Simulation summary

According to r2SCAN+SOC, Y2Pt2In (P4/mbm) (biaxially strained by -1.5% in the (001) plane) has a mean in-plane stress, positive in tension of -1.969 GPa.
According to MACE-MPA-0 (machine-learned potential), Lu3PdNi2 (P4/mmm) has a volume of 18.9 Å³ per atom.